## bilayer of a-Al2O3 on top of a-InGaZnO4, Al atom (bonded to 5 O at 1.79 to 2.04 Å; 1.9 Å from the defect's centre; 5.0 Å into the amorphous Al2O3 from the interface) at an O vacancy (charge 0; 4.3 Å into the amorphous Al2O3 from the interface) in a stack
HSE06 ΔSCF results
remark: atoms' shifts narrowly missed their lab check; one small model of the interface; the frozen core made Al's shifts 12% off in test molecules
Al 2p core-level shift relative to the same atom in the defect-free structure: -0.53 eV